Calculated properties

a single Fe adatom on Ag(111) / DFT-PBEsol (remark: the same calculation in r2SCAN+rVV10 missed its lab check on barriers) / hopping diffusion barrier in the easiest direction 0.082 eV
lone Co ad-atom on Cu(111) / r²SCAN+rVV10 (remark: this method missed its lab check on barriers) / hopping diffusion barrier in the easiest direction 0.037 eV
a single Ge adatom on Si(111), with one H on each top Si atom / r²SCAN+rVV10 (remark: this method missed its lab check on barriers; it has partly or wholly broken a bond of the surface) / hopping diffusion barrier in the easiest direction 1.061 eV
individual ruthenium adatom on a two-monolayer pseudomorphic copper film on Rh(111) / r²SCAN+rVV10 (remark: not checked against measurements; the program warned about an electronic state; the slab's magnetism may be an artefact; the added element's arrangement is assumed) / hopping diffusion barrier in the easiest direction 0.054 eV / barrier for exchange with a surface atom 0.391 eV